crystal & space group & system & functional & remark & shortest C-C bond (at the core) [Å] & longest C-C bond (at the core) [Å] \\
\hline
C & Fd-3m & Frank partial of vacancy type, Burgers vector 1/3⟨111⟩, line along ⟨110⟩, fault plane (111), core structure: 5/7 ring, with every atom fourfold, dipole array with cores 11 Å apart & r²SCAN & not checked against measurements & 1.44 & 1.82 \\